Crystal  Symmetry  Case  Method  Remark  Result
ligand-exchange intermediate for NiCl2(g) + In(CH3)3(g) → Ni(CH3)Cl(g) + In(CH3)2Cl(g)  -  spin triplet, original bonds retained alongside the new ones  PBE0-D3(BJ)//ωB97X-D3(BJ)  not checked against measurements  ΔH(298 K) relative to separated reactants -111.9 kJ mol⁻¹
intermediate in the aqueous oxidation of the Ge-Si bond of Ge(SiH3)2(OH)-SiH3 (a cluster model of SiGe) by ClO⁻  -  3 further explicit waters, etchant at 1 mol/L, multistep oxidation; at this point: with the bond whole  ωB97M-V/SMD//B3LYP-D4  -  Wiberg bond index of the Ge–Si bond to the leaving group 0.85; net atomic charge of the germanium centre from intrinsic atomic orbitals 0.26 e; intrinsic atomic orbital (IAO) charge of the departing silicon 0.57 e
5-atom Nb cluster on the bare (001) surface of tetragonal, β-Mo2N-type W2N  -  without surface reaction  r²SCAN+rVV10  this method missed its lab check; rests on an intact structure that is metastable against reacting with the surface; the program warned about an electronic state; the slab's magnetism may be an artefact; the surface is metastable, as it has a lower form  heaped or upright minus flat-lying energy difference 0.27 eV
bilayer of BiTeBr (Te-Bi-Br from the bottom) on BiTeBr (Br-Bi-Te from the bottom) in AcB CbA stacking  -  stacking sequence read from the bottom up, capital letters denote anions  optB86b-vdW  not checked against measurements  in-plane rigid-layer mode frequency 11.3 1/cm; rigid-layer LBM frequency 23.4 1/cm
ordered Hf0.5Zr0.5O2  Pc, No. 7  pair made of a Mg-for-Hf substitution and a C-for-O substitution (Mg(Hf)–C(O)), polar orthorhombic phase, Hf and Zr in alternate (001) planes, charge +1, spin 1/2, on the O site with 2 Hf and 1 Zr at a mean 2.11 Å, about C1 symmetry, nucleus: Hf with 6 O at 2.10 to 2.27 Å and 1 C at 2.26 Å, 2.26 Å from the atom with the most spin  HSE06  this charge is never the stable one; the isotropic part lacks core polarization  smallest-magnitude principal value of the ¹⁷⁷Hf hyperfine tensor -3.22 MHz; ¹⁷⁷Hf principal hyperfine coupling constant (middle by magnitude) -15.3 MHz; largest-magnitude principal value of the ¹⁷⁷Hf hyperfine tensor -16.0 MHz
reaction Ni(acac)2* → Ni(CH3C(O)CC(CH3)O)(acac)* + H* on Al/Ni-terminated NiAl(110) precovered with 1.2 acac per nm²  -  1.64 nm² cell, acac: acetylacetonate  harmonic transition-state theory on rev-vdW-DF2  this method missed its lab check on clean surfaces' barriers; the barrier may be far too high, as the path may not begin at the reactant's lowest pose; may be too fast, as any rise to the separated fragments isn't counted  log10 of the rate constant of the forward reaction in s⁻¹ at 200 °C -8.7; log10 of the rate constant of the forward reaction in s⁻¹ at 300 °C -5.0; log10 of the rate constant of the forward reaction in s⁻¹ at 400 °C -2.4
non-crystalline InGaZnO4 formed by cooling at 3 kelvin per picosecond  -  O atom (bonded to 3 In and 1 Zn; 2.66 Å from the defect) at an O vacancy with one H 4.4 Å away (charge +1; as H on metal; the missing O was bonded to 2 Ga and 1 Zn; the metals nearest to the vacant site are Ga at 1.8 Å, Ga at 2.0 Å, Zn at 2.7 Å, Zn at 2.9 Å and Zn at 3.2 Å)  HSE06 on r²SCAN geometries  such values missed their lab check; a learned potential made the glass  oxygen-17 quadrupolar coupling C_Q -1.57 MHz
V_O near the interface of m-HfO2 (001) over amorphous SiO2  -  d = 0.7 Å from interface 1 into m-HfO2  HISS  one site in one model; a metastable level in HSE06; the defect moves or rebonds away from this site; its rebonding leaves an atom further out short of a bond; the same calculation in HSE06 missed its lab check  CTL (+1/0) relative to the m-HfO2 VBM 5.22 eV
amorphous indium gallium zinc oxide with an atomic ratio of In:Ga:Zn = 3:2:1  -  O atom (bonded to 1 Ga and 3 Zn; 3.53 Å from the defect) at interstitial H (charge +1; as a hydroxyl; nearest metals Zn at 2.3 Å, In at 2.4 Å, In at 2.6 Å, In at 2.7 Å and In at 3.5 Å)  r2SCAN  such values missed their lab check; a learned potential made the glass  oxygen-17 quadrupolar coupling C_Q 4.17 MHz; η (EFG) 0.88
amorphous In-Ga oxide (In:Ga = 1:2)  -  O atom (bonded to 3 Ga; 2.71 Å from the defect) at an O vacancy holding one H (charge +1; as H on metal; the missing O was bonded to 2 In and 2 Ga; nearest metals Ga at 1.9 Å, In at 2.1 Å, In at 2.3 Å, Ga at 2.5 Å and Ga at 3.7 Å)  r2SCAN  not checked against measurements; a learned potential made the glass; the structure isn't a minimum in HSE06; without the cell's charged background, about 0.2 eV higher per unit of positive charge; with the core hole its sign may differ  initial-state contribution to the O 1s binding energy shift from the average over O atoms in the defect-free film 0.36 eV; initial-state contribution to the O 1s binding energy shift, referenced to the same atom with no defect present 0.05 eV
non-crystalline Ga-Zn oxide of metal composition Ga:Zn = 1:5  -  O atom (of a hydroxyl; neighbours Zn at 2.01 Å (which has 4 O), Zn at 2.04 Å (4 O), Zn at 2.11 Å (4 O); H at 0.992 Å; 0.99 Å from the defect) at interstitial H (charge -1; as a hydroxyl; nearest metals Zn at 2.4 Å, Ga at 2.4 Å, Zn at 2.5 Å, Zn at 2.7 Å and Zn at 2.7 Å)  r2SCAN  not checked against measurements; a learned potential made the glass; metals trap two of the electrons, and in HSE06 such forms are almost never as stable as charge +1; includes a lasting rearrangement of the glass; without the cell's charged background, about 0.2 eV higher per unit of positive charge; with the core hole its sign may differ  initial-state contribution to the O 1s binding energy shift from the average over O atoms in the defect-free film 0.21 eV; initial-state contribution to the O 1s binding energy shift, referenced to the same atom with no defect present 0.42 eV
cubic diamond (C)  -  substitutional Ti atom (Ti(C)), charge +1, spin 1/2, about C1 symmetry, nucleus: Ti with 12 C at 1.81 to 2.61 Å, part of the defect and with the most spin  PBEsol on HSE06 geometries  -  atomic spin population (Voronoi partitioning) 0.151 electrons
ScCp3 adsorbed on Al/Sc-terminated Al3Sc(111) precovered with 6.9 CH3 per nm²  -  2.03 nm² cell  rev-vdW-DF2  this method missed its lab check on clean surfaces  surface binding energy of the adsorbate, Eb (negative if bound) -0.60 eV
hexagonal La2O3  -  pair made of the O vacancy and an Al-for-La substitution (V(O)–Al(La)), q = +1 e, O site (CN = 6), C1 symmetry, approximately Cs  PBEsol at r²SCAN's lattice  -  ⟨d(Al–O)⟩ over 4 O neighbors of the defect Al 1.815 Å
monoclinic ZrO2  -  Ag-for-Zr substitution (Ag(Zr)), total magnetic moment 1 μB for q = +2 and 0 μB for q = +1, metastable configuration at q = +1  DD-r²SCAN  the same atoms are lower as another defect; such values missed their lab check  classical (Franck-Condon) emission energy for radiative electron capture at charge +2 4.04 eV
cubic InP  F-43m, No. 216  pair made of an O-for-P substitution and a N-for-P substitution (O(P)–N(P)), charge 0, spin 1/2, about Cs symmetry, nucleus: In with 1 N at 2.25 Å and 2 P at 2.63 Å, with the most spin  r²SCAN on HSE06 geometries  -  atomic spin population (Voronoi partitioning) 0.315 electrons
ZrSi2  Cmcm, No. 63  Li-for-Si substitution (Li(Si)), lowest of the nonequivalent sites, elemental-reference or zero-vacancy-energy bounds for the rich limits, equilibrium with other compounds disregarded  optB86b-vdW on r²SCAN geometries  not checked against measurements  dissolution energy of Li from bulk Li (Zr-rich) -0.62 eV; dissolution energy of Li from bulk Li (Si-rich) 0.39 eV
non-crystalline In-Ga oxide of metal composition In:Ga = 1:5  -  O atom (bonded to 3 Ga; 3.22 Å from the defect) at an O vacancy (charge +2; the missing O was bonded to 1 In and 2 Ga; nearest metals Ga at 2.4 Å, Ga at 2.6 Å, In at 2.6 Å, In at 3.0 Å and Ga at 3.1 Å)  r2SCAN  such values missed their lab check; a learned potential made the glass; includes a lasting rearrangement of the glass  oxygen-17 quadrupolar coupling C_Q 5.49 MHz; η (EFG) 0.22
Ti2AlN  P6_3/mmc, No. 194  vacancy-mediated migration of Ag, substitutional on the Al site, paired with V_Al  RPBE on r²SCAN geometries  not checked against measurements  impurity–vacancy binding energy (positive if attractive) -0.02 eV
rock salt AlN with Li on 16.7% of the cation sites and P on 16.7% of the cation sites  -  stress-free, one quasi-random Al32Li8P8N48 cell  r²SCAN+rVV10  -  average AIM (Bader) charge of Al 2.54 e; average AIM (Bader) charge of P 3.35 e; average AIM (Bader) charge of Li 0.88 e; average AIM (Bader) charge of N -2.40 e
clean GaN(10-10)  -  ordered monolayer of the carboxylic acid C13H26O2 (R-COOH → RCOO* + H*, R = dodecyl, H* on a surface anion), packing density 4.06 molecules/nm², 2 per supercell  r²SCAN+rVV10 on rev-vdW-DF2 geometries  not checked against measurements  reaction energy per molecule relative to the uncoated surface and gas-phase molecules (negative = favorable) -4.21 eV
H2O2 adsorbed on Ir(111) precovered with 1.9 hfac per nm²  -  1.61 nm² cell, hfac: hexafluoroacetylacetonate  r²SCAN+rVV10//rev-vdW-DF2  the same calculation in rev-vdW-DF2 missed its lab check on clean surfaces; an adsorbed state may be short-lived  surface binding energy of the adsorbate, Eb (negative if bound) -1.21 eV
zinc-blende BP  F-43m  interstitial Au  HSE06  -  d_min(Au–B), q = +1 2.00 Å; d_min(Au–B), q = 0 2.02 Å; d_min(Au–B), q = -1 1.95 Å
transition state of the gas-phase protolysis Sc(Me-amd)Cp2 + CH3OH → Sc(CH3O)Cp2 + HMe-amd  -  singlet path; HMe-amd: N,N'-dimethylacetamidine, Me-amd: N,N'-dimethylacetamidinate  ωB97X-D3(BJ)  -  Sc···N separation in the bond undergoing cleavage 2.20 Å; MBO of the breaking Sc–N bond 0.87; H···O separation in the bond undergoing cleavage 1.00 Å; MBO of the breaking H–O bond 0.83; r(Sc–O) for the bond being formed 2.33 Å; BO_Mayer(Sc–O) of the forming bond 0.34
Si2N2O  Cmc21  C on N's site next to P on Si's site, charge +1, spin 1/2, about C1 symmetry, nucleus: Si with 1 O at 1.69 Å and 3 N at 1.71 Å, 4.29 Å from the atom with the most spin  DD-PBE0 on HSE06 geometries  -  atomic spin population (Voronoi partitioning) 0.002 electrons
Cl loss from SiHCl3* to give SiHCl2* and Cl* on the Si-terminated (10-12) facet of NbSi2 already carrying 16.3 F adatoms per nm²  -  slab area 1.53 × 10⁻¹⁴ cm² per cell  rev-vdW-DF2  this method missed its lab check on clean surfaces' barriers; the surface itself rearranges; the layer has a lower arrangement that the search missed; the barrier may be too high, as the path starts above the reactants' lowest state; the layer rearranges into a higher form than its reference, and a lower one may exist; may include a further rebuilding of the surface  forward barrier Ea,fwd, referenced to the adsorbed reactant 4.19 eV
pristine Pt(111)  -  ordered monolayer of the thiol C10H5F17S (R-SH → RS* + ½ H2, R = 1H,1H,2H,2H-perfluorodecyl), packing density 3.75 molecules/nm², 1 per supercell  r²SCAN+rVV10 on rev-vdW-DF2 geometries  this kind of calculation missed its lab check; such changes were mostly too negative  work function change upon coating -0.44 eV
2-cation-layer free-standing (100) slab of α-PbO2-structured GeO2 (Pbcn)  -  hkl relative to a 4.3 Å × 5.3 Å × 4.8 Å cell, unpassivated  r²SCAN on r²SCAN+rVV10 geometries  not checked against measurements  bulk transformation energy from rutile (P42/mnm) to the polymorph from which the slab was cut 108.8 meV per cation
gaseous CoCp(chd)  -  name: (1,3-cyclohexadiene)(cyclopentadienyl)cobalt  G0W0@ωB97X-D3(BJ)//ωB97X-D3(BJ)  not checked against measurements  electron binding energy of occupied level 1, numbered downward from the highest with degenerate levels taken together 7.2 eV; electron binding energy of occupied level 2, numbered downward from the highest with degenerate levels taken together 7.3 eV; electron binding energy of occupied level 3, numbered downward from the highest with degenerate levels taken together 7.8 eV; electron binding energy of occupied level 4, numbered downward from the highest with degenerate levels taken together 8.3 eV; electron binding energy of occupied level 5, numbered downward from the highest with degenerate levels taken together 8.3 eV; electron binding energy of occupied level 6, numbered downward from the highest with degenerate levels taken together 9.2 eV
α-cristobalite SiO2(101) with a single-silanol surface concentration of 4.9 × 10¹⁴ cm⁻²  -  reaction O-Al(NMe2)2* + H2O → O-Al(NMe2)(OH)* + HNMe2 (co-reactant's ligand exchange; following O-H* + Al(NMe2)3 → O-Al(NMe2)2* + HNMe2; the grafted Al is bonded to one O and one OH of the surface), simulation box cross-sectional area: 1.63 nm2  rev-vdW-DF2//r²SCAN+rVV10  not checked against measurements; includes a rearrangement of the surface  ΔE_ads of the pre-reaction complex (negative when bound) -0.77 eV
pristine Co(0001)  -  O atom (bonded to 2 H, and to Co of the surface) of intact adsorbed H2O, surface coverage 1.19 nm⁻²  RPBE ΔSCF on r²SCAN+rVV10 geometries  -  binding energy of the O 1s photoemission line (zero at the Fermi level, calibrated using one measured line) 533.22 eV
Mo(110)/a-Al2O3/Mo(110) stack with 6.2 extra O atoms per nm²  -  Al atom (bonded to 5 O at 1.81 to 1.94 Å; bonded to the added O; 2.6 Å into the amorphous Al2O3 from the electrode's outer plane) at interstitial O (1.1 Å outside the electrode's outer plane) in a stack  LAK ΔSCF on r²SCAN geometries  atoms' shifts narrowly missed their lab check; one small model of the interface; the stack has a lower, rebuilt form; the shift's zero is unsure by a few tenths of an eV; the frozen core made Al's shifts 12% off in test molecules  Al 2p binding energy minus its average over sites 3 to 5.5 Å from the metal in amorphous Al2O3 without the defect -0.28 eV